* cubic BAs in F-43m, Ge migration by the interstitial mechanism, path: the lowest for long-range travel, charge 0: r²SCAN (remark: not checked against measurements) migration barrier at a hydrostatic volumetric strain of -1.5% 1.976 eV, migration barrier at a hydrostatic volumetric strain of +1.5% 2.060 eV, E_m at -2% biaxial (001) in-plane strain, most favourable orientation 2.097 eV, E_m at +2% biaxial (001) in-plane strain, most favourable orientation 2.131 eV, activation energy for migration in the most favorable orientation, uniaxially stressed along [110] to -1% strain 2.008 eV
* MgO in Fm-3m, Sn migration by the interstitial mechanism, path: the lowest for long-range travel, charge +4: r²SCAN (remark: not checked against measurements) migration barrier at a hydrostatic volumetric strain of -1.5% 3.513 eV, migration barrier at a hydrostatic volumetric strain of +1.5% 3.224 eV, E_m at -2% biaxial (001) in-plane strain, most favourable orientation 3.282 eV, E_m at +2% biaxial (001) in-plane strain, most favourable orientation 2.573 eV, activation energy for migration in the most favorable orientation, uniaxially stressed along [110] to -1% strain 3.339 eV, activation energy for migration in the most favorable orientation, uniaxially stressed along [110] to +1% strain 3.100 eV
* Ni in Fm-3m, manganese–vacancy pair moving on the nickel sublattice, path: the lowest for long-range travel: RPBE (remark: a rival form or path lies close; this method missed its lab check) migration barrier at a hydrostatic volumetric strain of -1.5% 1.074 eV, migration barrier at a hydrostatic volumetric strain of +1.5% 1.012 eV, E_m at -2% biaxial (111) in-plane strain, most favourable orientation 1.084 eV, E_m at +2% biaxial (111) in-plane strain, most favourable orientation 0.985 eV, activation energy for migration in the most favorable orientation, uniaxially stressed along [100] to -1% strain 1.008 eV, activation energy for migration in the most favorable orientation, uniaxially stressed along [100] to +1% strain 0.977 eV